Computed values

| Compound | Symmetry | Case | Method | Result |
|---|---|---|---|---|
| ThB₂O₅ | Pnc2, #30 | - | HSE | calculated energy gap 6.08 eV |
| Ge₂NbF₉(101̄2) surface | P3̄c1, #165 | - | r²SCAN+rVV10 | surface energy σ 0.15 J m⁻² |
| Ti6Ta3Au4C6 | R-3m | (0001) surface | r²SCAN | WF 3.85 eV |
| Cu₂HgO₄ | I4₁/a, #88 | - | r²SCAN+U+rVV10 | D_calc 8.50 g/cm^3 |